Computed values

(001) TiFe2Al5 surface (No. 139) | r²SCAN | surface formation energy: 1.93 J/m2
(001) NdSbO4 surface (No. 14) | r²SCAN | surface formation energy: 1.31 J/m2
(010) NbMoB surface (No. 63) | PBEsol | surface formation energy: 3.51 J/m2
(010) RhHf7O16 surface (No. 1) | r²SCAN (remark: may be polar) | surface formation energy: 1.38 J/m2
(314) Mn3Co4Al surface (No. 139) | r²SCAN | surface formation energy: 2.56 J/m2
(01-13) Ta3MnFe8 surface (No. 156) | r²SCAN | surface formation energy: 2.75 J/m2
SmVO4 (I41/a), (123) surface | r²SCAN | surface formation energy: 1.08 J/m2
Nb3Pd (Pm-3n), (321) surface | r²SCAN | surface formation energy: 2.48 J/m2
HfTi2O6 (Pbcn), (110) surface, another cut | r2SCAN+rVV10 | surface formation energy: 1.55 J/m2
(041) Hf3InN surface (No. 63) | r²SCAN | surface formation energy: 1.99 J/m2
YPd2Al3 (P6/mmm), (20-21) surface | r²SCAN | surface formation energy: 1.61 J/m2
(10-1) BaGa2As2 surface (No. 14) | r2SCAN+rVV10 | surface formation energy: 0.64 J/m2